When CrTa₄NbB₆ (P2/m) is calculated with MACE-MPA-0 (machine-learned potential), the ΔEf is -0.52 eV/atom.

When AgAlSe₂ (Pna2₁) is calculated with r2SCAN, the ΔEf is -0.74 eV/atom.